Simulation summary

Formula & Symmetry & System & Functional & Remark & Result \\
\hline
Hf2C & P-3m1 & - & DFT (r2SCAN) & - & formation energy -0.73 eV/atom \\
GeIBr & Pnma & - & r2SCAN, of the electrons alone & - & birefringence 0.562; refractive index 2.427 \\
Ga4SrO7 & C2/c & - & DFT (r2SCAN) & - & calculated least direct gap 3.21 eV \\
ThPd2Si2 & I4/mmm & - & DFT (r2SCAN) & - & magnetic moment 0.00 μB/atom \\
Ge2BiP3 & Pnma & - & r2SCANh & - & volume 24.7 Å³/atom \\
TaAs2S2 & R3m & - & PBEsol with the coupling to phonons & - & Sommerfeld coefficient γ 9.91 mJ/(mol K²) \\
chalcopyrite CaGeN2 & - & - & DFT (r2SCAN) & - & hole mass in the heaviest direction 1.98 mₑ; holes' distance to the next band at their edge 0.71 eV; electrons' least distance to the next band, among the states near their edge 1.14 eV; holes' least distance to the next band, among the states near their edge 0.61 eV \\
Mg2La & P6_3/mmc & - & DFT (r2SCAN) & - & magnetic moment 0.00 μB/atom \\
Co2ThB2C & I4/mmm & - & DFT (r2SCAN) & - & density 9.46 g/cm³; energy above competing phases 10 meV/atom; cohesive energy 6.32 eV/atom; states at Fermi level 0.21 per eV per atom \\
BiRhLa & F-43m & - & r2SCAN+rVV10 & - & volume 26.5 Å³/atom \\
MnLi2Br4 & I-4 & - & r2SCAN+U & the magnetic order is undecided & magnetic moment 0.71 μB/atom \\
PdSeIBr & P-1 & - & r2SCAN+rVV10 & - & density-of-states mass of the electrons 1.107 mₑ; electron mass in the lightest direction 0.422 mₑ; electron mass in the heaviest direction 1.802 mₑ; electrons' distance to the next band at their edge 0.25 eV; density-of-states mass of the holes 1.784 mₑ; hole mass in the lightest direction 0.359 mₑ \\
MnMoGe & F-43m & - & DFT (r2SCAN) & - & density 7.99 g/cm³; energy above competing phases 224 meV/atom; cohesive energy 4.20 eV/atom; states at Fermi level 0.32 per eV per atom \\
Bi2IrRhZr2 & P-4m2 & - & r2SCAN+rVV10 & - & calculated band gap 1.09 eV \\
VCsN2 & Fd-3m & - & DFT (r2SCAN) & without LO-TO splitting & highest zone-center phonon 1036 cm-1 \\
RbBrF2 & R-3m & - & r2SCAN+rVV10 & - & magnetic moment 0.00 μB/atom \\
ScBi2O4I & P4/mmm & - & DFT (r2SCAN) & - & volume 17.5 Å³/atom \\
ScAgCs2Cl6 & Fm-3m & - & HSE06+D3 & - & formation energy -2.10 eV/atom \\
AuThGe & P3m1 & - & PBEsol with the coupling to phonons & - & Sommerfeld coefficient γ 8.30 mJ/(mol K²) \\
CuPSe3 & P-31m & - & DFT (r2SCAN) & - & formation energy -0.04 eV/atom \\
Cd2ZnO3 & R3m & - & DFT (r2SCAN) & - & formation energy -1.29 eV/atom \\
PtSrBa & Pnma & spin-restricted & DFT (r2SCAN) & - & volume 38.1 Å³/atom \\
Cu2Al & P-62m & - & DFT (r2SCAN) & - & states at Fermi level 0.299 per eV per atom \\
Pa3NaO8 & C2/m & - & r2SCAN+rVV10 & - & formation energy -3.75 eV/atom \\
CdHSBr & P6_3mc & - & HSE06+D3 & - & volume 21.1 Å³/atom \\
GaIrTi & Pnma & - & DFT-PBE & - & formation energy -0.65 eV/atom \\
La2KGeCl2 & P-3m1 & - & r2SCAN+rVV10 & - & formation energy -1.81 eV/atom \\
Mg2NaRbF6 & Pmc2_1 & - & DFT (r2SCAN) & - & volume 12.6 Å³/atom \\
Ba2InO3Br & P4/nmm & - & G0W0 from r2SCAN (with r2SCAN's spin-orbit coupling added) & - & calculated least direct gap by G0W0 with spin-orbit coupling 4.34 eV; calculated excess of the least direct gap over the band gap by G0W0 with spin-orbit coupling 0.57 eV \\
NaGeP & R3m & - & DFT (r2SCAN) & - & volume 21.8 Å³/atom \\
aluminum oxyiodide (AlOI) & Pca2_1 & - & DFT (r2SCAN) & - & hole mass in the heaviest direction 13.4 mₑ; holes' distance to the next band at their edge 0.36 eV; electrons' least distance to the next band, among the states near their edge 2.00 eV; holes' least distance to the next band, among the states near their edge 0.00 eV; mean hole mass within the layers in r2SCAN 0.60 mₑ \\
Li2ZnSiTe4 & I-42m & - & r2SCAN+rVV10 & - & volume 28.4 Å³/atom \\